Calculated properties

DFT-r2SCAN predicts that NH4Ge3O8B (P-1) has an elastic constant C45 of -2.9 GPa, an elastic constant C46 of -2.0 GPa and an elastic constant C56 of 9.0 GPa.